Simulation summary

When monoclinic (P21/c) ZrO$_{2}$ with Y on 3.12% of cation sites and H on 1.56% of anion sites (zero stress, one Zr$_{31}$YO$_{63}$H special quasirandom structure (SQS)) is calculated with r2SCAN+rVV10, the effective coordination number of H is 2.9 and the mean bond length of H is 2.140 Å.